First-principles data

Co$_{4}$La$_{2}$Ge$_{3}$As (Amm2) by MACE-MPA-0 (machine-learned potential) -> formation energy -0.65 eV per atom
MgLa (Imma) by PET-MAD-S 1.6 (machine-learned potential) -> formation energy -0.07 eV per atom; vs measured: MgLa (Pm-3m): formation enthalpy = -24.3 kJ/mol (298 K)
Na$_{3}$Fr$_{2}$I$_{3}$Cl$_{2}$ (Cm) by PET-MAD-S 1.6 (machine-learned potential) -> formation energy -1.83 eV per atom
SrCsCO$_{3}$F (P$\bar{6}$m2) by SevenNet-l3i5 (machine-learned potential) -> formation energy -2.44 eV per atom
AgMgSb (P6$_{3}$mc) by PET-OMAD-S (machine-learned potential) -> formation energy -0.21 eV per atom
ZnY$_{2}$GeO$_{6}$ (R3) by HSE06 -> formation energy -2.66 eV per atom
PdNiCuAl (I-4m2) by r2SCAN -> formation energy -0.48 eV per atom
NbRb$_{2}$SeCl$_{5}$ (I4mm) by PET-MAD-S 1.6 (machine-learned potential) -> formation energy -1.79 eV per atom